First-principles data

MgY2S3 (I4/mmm, tetragonal) by MACE-MPA-0 (machine-learned potential) → V/N 20.4 Å³/atom
MgSc3Ru2Ir2Zn4 (Cm, monoclinic) by PET-OMat-S (machine-learned potential) → V/N 15.9 Å³/atom
HfZrWTiTe8 (C2, monoclinic) by rev-vdW-DF2 → V/N 27.4 Å³/atom
V2MoWPd8 (I4/mmm, tetragonal) by PBEsol → V/N 14.3 Å³/atom
La2Ni4AuSb3 (P-4m2, tetragonal) by MACE-MPA-0 (machine-learned potential) → V/N 20.1 Å³/atom
Al2Ga2N2PSb (Amm2, orthorhombic) by PBEsol → V/N 16.5 Å³/atom
Ba2CP2Br2 (C2/m, monoclinic) by PBEsol → V/N 31.8 Å³/atom
Sc4MgZnGa2 (P4/mmm, tetragonal) by PBEsol → V/N 18.8 Å³/atom
CuTi2Si2 (C2/m, monoclinic) by r²SCAN → V/N 14.2 Å³/atom
Al4Se3S3 (Cm, monoclinic) by r2SCAN+rVV10 → V/N 21.2 Å³/atom
MoRuGe2 (P21, monoclinic) by r²SCAN → V/N 14.8 Å³/atom
IrBiS (Pca21) by r²SCAN → V/N 19.8 Å³/atom
Mg2InCuAl3Ge2 (Amm2) by PBEsol → V/N 17.9 Å³/atom
Au3ZnSn3 (R-3, rhombohedral) by r2SCAN+SOC → V/N 22.7 Å³/atom
LaPdGa2Si (Imm2, orthorhombic) by r2SCAN+SOC → V/N 19.0 Å³/atom
ZrTi3V2C6 (C2/m, monoclinic) by MACE-MPA-0 (machine-learned potential) → V/N 10.2 Å³/atom